Calculations on slip by 1/2[1-10] on (111) in GaAs (F$\bar{4}$3m, No. 216) (shuffle set) with DFT (r2SCAN) (remark: not checked against measurements) yield a γ$_{usf}$, relaxed parallel as well as perpendicular to the slip plane of 1251 mJ/m² and a u$_{max}$/u$_{slip}$ on the γ-line, relaxed both normal to the plane and sideways of 0.5.
Calculations on S at the coincidence interface between Ru(0001) and β-Si$_3$N$_4$(0001) (solute coverage 1 atom per 1.58 nm², 25:3 coincidence cell, 30° rotation, Si$_3$N$_4$ strained 2.6% and 2.6%) with DFT (PBEsol) (remark: the same calculation in r2SCAN missed its lab check; an idealized interface, with no sites tried inside the Si3N4) yield a solute-induced change in the work of separation per solute atom in the Rice-Wang model, solute on the Ru side after fracture (negative = embrittling) of -1.96 eV.
With HSE06 ΔSCF on r2SCAN+rVV10 geometries, we obtain for a C atom (in C7H6O; bonded to H, O and C, and to N of the surface) of reacted benzaldehyde (inserted into a surface Si-N bond) on non-crystalline Si$_3$N$_4$ functionalized with NH$_2$ at 4.3 groups/nm² and NH at 4.3 groups/nm² (surface concentration Γ = 0.86 nm⁻²) (remark: not checked against measurements; one small patch, and a learned potential made the glass; the surface is metastable, as it has a lower form; other products may be lower) a core-level C 1s binding-energy shift (relative to C bonded to H, O and C in gaseous benzaldehyde) of -1.22 eV.
Calculations on a nearest-neighbor Cl$_{O}$–H$_{i}$ pair in corundum (Al$_2$O$_3$) (charge 0, atom: O with 3 Al at 1.83 to 1.92 Å, 2.7 Å from the defect) with HSE06 ΔSCF on r2SCAN geometries (remark: such values missed their lab check) yield a ΔE$_B$(O 1s) relative to the perfect crystal of -0.52 eV.